crystal  system  functional  remark  Ir 4f7/2 core-level binding energy relative to E$_{F}$ (calibrated against one experimental peak) [eV]  Ir 4f7/2 core-level shift with respect to the substrate line [eV]  initial-state contribution to the Ir 4f7/2 core-level shift relative to the substrate peak [eV]  relaxation contribution to the Ir 4f7/2 chemical shift with respect to the substrate peak [eV]
Ir(111), with a quarter layer of O in fcc hollows (2×2)  surface Ir atom (bonded to O and 9 Ir, and to In of the adsorbate; 1.2 Å below the adsorbate-free surface's top heavy atom; one of 3 alike) beside intact adsorbed InCl3, coverage 0.98 per nm²  r2SCAN ΔSCF on r2SCAN+rVV10 geometries  its lab check passed, but had no case like this; partly dissociated, with a bond stretched by over 18%  60.63  -0.18  -0.23  0.05